Computed values

At the DFT-PBEsol level, the band of the Si-H stretch of SiH3 bonded to Si (the higher in wavenumber of 2 such; one mode per cell) at the reacting site after the step Si2H6(g) → Si2H5* + H* (at the two atoms of one dimer (bare Si and bare C)) on bare Si(001) slab with the (2×1) reconstruction (slab model with a cell area of 2.4 nm²) (remark: not checked against measurements; the product may have lower forms) shows an infrared intensity (per cell, field normal to the surface) of 5.6 km/mol.
According to rev-vdW-DF2, the band of the O-H stretch of weakly hydrogen-bonded OH bonded to Si (2 modes per cell) at the reacting site before the step O-H* + HfCp(NMe2)3 → O-Hf(C5H5)(NMe2)2* + HNMe2 on α-cristobalite SiO2(101) with 4.9 single silanols per nm² (1.6 nm² cell) (remark: not checked against measurements) has an infrared intensity (per cell, field normal to the surface) of 33 km/mol.